Calculated properties

ruthenium metal (Ru) [P6$_3$/mmc, #194], under equibiaxial tensile strain in the (11$\bar{2}$0) plane, relaxed along the normal by r²SCAN (remark: past the first instability in r2SCAN) -> mean in-plane Cauchy stress at a biaxial strain of 8% 39.4 GPa, mean in-plane Cauchy stress at a biaxial strain of 10% 44.0 GPa, mean in-plane Cauchy stress at a biaxial strain of 12% 46.7 GPa, mean in-plane Cauchy stress at a biaxial strain of 14% 47.6 GPa, mean in-plane Cauchy stress at a biaxial strain of 15% 47.2 GPa, mean in-plane Cauchy stress at a biaxial strain of 16% 41.8 GPa
boron monoarsenide (BAs) [F$\bar{4}$3m, #216], under equibiaxial tensile strain in the (110) plane, relaxed along the normal by GGA-PBEsol -> mean in-plane Cauchy stress at a biaxial strain of 12% 25.8 GPa, mean in-plane Cauchy stress at a biaxial strain of 14% 27.0 GPa, mean in-plane Cauchy stress at a biaxial strain of 16% 27.5 GPa, mean in-plane Cauchy stress at a biaxial strain of 18% 27.5 GPa, mean in-plane Cauchy stress at a biaxial strain of 20% 26.7 GPa